First-principles data

According to MACE-MPA-0 (machine-learned potential), Mg₂Zr₂Cd (No. 139) has a lowest optical phonon at the zone centre (negative if imaginary) of 84.86 cm⁻¹.
At the HSE06 level, HgCdS2 (P3m1) (on the lattice of HgZnS2) shows a computed band gap of 1.46 eV.
According to PBEsol, Ni3In (Pm-3m) has a net moment of 0.17 μB/atom.
At the SevenNet-0 (machine-learned potential) level, BaSrPb₂Sb₂O (No. 44) shows a volume of 31.1 Å³/atom.
According to PET-OMat-S (machine-learned potential), Ca₄Pt (No. 221) (lattice fixed to that of Ca₄Ni) (remark: without LO-TO splitting) has a top optical phonon of 243 cm-1.
At the AM05 level, Au₂In (No. 139) shows an energy of formation of -0.15 eV/atom.
According to mBEEF, Ga₅P₃Sb₂ (No. 160) has a computed band gap of 0.00 eV.
At the TM level, NiRu (No. 123) shows an energy of formation of 0.16 eV/atom.